Computed values

DFT (PBEsol) predicts that ScZr4TaSi4 (P4/m) has a bulk elastic modulus of 145 GPa.